With PBEsol ΔSCF on r2SCAN+rVV10 geometries, we obtain for a Hf atom (in Cl2Hf; bonded to 2 Cl, and to 2 O of the surface) of the adsorbed product of the step O-H* + O-HfCl3* → (O)2HfCl2* + HCl (earlier: HfCl4 binds at O-H and loses Cl as HCl) on hydroxylated (-111) surface of monoclinic HfO2 with 2.3 terminal and 2.3 bridging OH groups per nm² (coverage 0.76 × 10¹⁴ cm⁻²) (remark: its lab check passed, but had no case like this; its calibration, in a metal, may not carry over; the product may have lower forms; less sure for a transition metal in a compound) a Hf 4f7/2 binding energy (referenced to the vacuum level of the adsorbate-free surface, calibrated to one measured line) of 21.38 eV.